Calculations on GaNiPdCu in #216 with PBE yield a formation energy of -0.32 eV/atom. Calculations on a sheet of WMoSe4 with PBE (remark: doubtful: it includes the strain energy of another functional's geometry) yield a formation energy of -0.51 eV/atom. With PBE+D3(BJ), we obtain for cotunnite-type barium dichloride a formation energy of -2.76 eV/atom. Measurements on BaCl2 (Pnma) find a formation enthalpy of -858.6 kJ/mol, or -2.966 eV/atom (α, 298.15 K, solution calorimetry). Calculations on CoV3Ag4O8 in #12 with PBE+U yield a formation energy of -1.59 eV/atom.